Calculated properties

[G0W0@ωB97X-D3(BJ)//ωB97X-D3(BJ)] gaseous LaMeCl2, name: dichloro(methyl)lanthanum (remark: not checked against measurements): EB of occupied level 7 (numbered from the HOMO, degenerate levels grouped) = 21.1 eV, EB of occupied level 8 (numbered from the HOMO, degenerate levels grouped) = 22.9 eV, EB of occupied level 9 (numbered from the HOMO, degenerate levels grouped) = 23.3 eV, EB of occupied level 10 (numbered from the HOMO, degenerate levels grouped) = 26.7 eV, EB of occupied level 11 (numbered from the HOMO, degenerate levels grouped) = 27.0 eV
[PBEsol ΔSCF on r2SCAN+rVV10 geometries] hydroxylated monoclinic HfO2(-111), with 2.3 terminal OH, 2.3 bridging OH and 2.3 H2O per nm², O atom (bonded to Ru; one of 2 alike) of intact adsorbed RuO4, coverage 0.76 per nm² (remark: its lab check passed, but had no case like this; a bond of the surface opens; less sure, as electrons probably drifted into a level that the hole pulls down): O 1s core-level binding energy (CLBE, from the surface's pre-adsorption vacuum level, aligned to one measured peak) = 536.02 eV, O 1s CLS relative to the substrate component = 1.13 eV
[PBEsol on HSE06 geometries] α-quartz SiO2 (P3221), C on Si's site next to Hf on Si's site, charge +1, spin 1/2, about C1 symmetry, nucleus: Hf with 4 O at 1.89 to 2.04 Å, part of the defect, 2.94 Å from the atom with the most spin (remark: the isotropic part lacks core polarization): A_iso(¹⁷⁷Hf) = -1.50 MHz, axial part (A∥ − A_iso)/2 of the ¹⁷⁷Hf hyperfine tensor = -0.13 MHz
[TASK on r2SCAN geometries] 3.0×10²¹ cm⁻³ Mn-doped SiC (polytype 4H, P63mc, C-site dopant fraction 6.25%), periodic array of neutral dopants, site beside 4 Si (hexagonal), at the undoped r2SCAN lattice, site symmetry m, no spin-orbit coupling (remark: not checked against measurements; another form is close in energy, and other methods may prefer it; the conduction band edge is ill-defined): doping-induced energy shift of the lowest sublevel of the split minority-spin conduction band minimum = -0.632 eV, spectral weight of the lowest component of the split conduction band minimum in the minority-spin channel = 24 %, doping-induced shift of the second-lowest level of the split conduction band edge (minority spin) = 0.140 eV, spectral weight of the second-lowest-energy component of the split conduction band minimum in the minority-spin channel = 22 %, doping-induced shift of the third-lowest level into which the conduction band edge splits, minority spin = 0.236 eV, spectral weight of level 3 (third-lowest in energy) of the split conduction band edge, minority spin = 29 %
[r2SCAN+rVV10] single Zn atom adsorbed on TiN(111) with a monolayer of NH in the positions the next N layer would occupy (remark: an idealized termination): shortest adatom–H bond length at the global-minimum site = 2.59 angstrom, height above the topmost atom of the clean surface at the most stable adsorption site = 1.86 angstrom, Bader charge q in the most favorable site = 0.03 e, absolute Hirshfeld spin moment of the adatom at its most stable site = 0.00 Bohr magnetons
[DFT (r2SCAN)] an O vacancy near the interface of orthorhombic HfO2(100) on amorphous Al2O3, 0.1 Å into the orthorhombic HfO2 from interface 2, at a site bonded to 1 Al + 2 Hf (remark: one site in one model; shallow levels aren't counted; includes a wider rearrangement of the stack): stable charge state (EF at VBM of orthorhombic HfO2) = 2 e, stable charge q for EF at the CBM of orthorhombic HfO2 = -2 e
[r2SCAN+rVV10//rev-vdW-DF2] the reaction N2H4* → 2 NH2* on Ru(0001) precovered with 2.9 PF3 per nm², 1.02 nm² cell (remark: the same calculation in rev-vdW-DF2 missed its lab check on clean surfaces' barriers): activation energy from the adsorbed reactant = 0.55 eV, reverse reaction barrier with respect to separately adsorbed products = 2.16 eV, transition-state energy relative to that on the clean surface, both referenced to the gas phase = -0.12 eV
[HSE06 ΔSCF on r2SCAN geometries] zinc-blende GaAs (F-43m), Mg on Ga's site next to O on As's site, charge 0, atom: O with 2 Ga at 1.97 Å and 1 Mg at 2.00 Å, part of the defect (remark: such values missed their lab check; one k-point can split like atoms by about 0.3 eV): O 1s core-level shift with respect to O_As in the +1 charge state = -0.41 eV